Simulation summary

1. monoclinic WSnS4 [P2/m]: PBE+D3(BJ) W-site bond length averaged over the 6 nearest neighbours 2.417 Å
2. Hf2Ta3WC6 [Cm]: GGA-PBE W-site bond length averaged over the 6 nearest neighbours 2.246 Å
3. monoclinic W2TiRuO8 [P2/m]: GGA-PBE W-site bond length averaged over the 6 nearest neighbours 2.005 Å
4. monoclinic HfW3O8 [P2/m]: GGA-PBEsol W-site bond length averaged over the 6 nearest neighbours 2.028 Å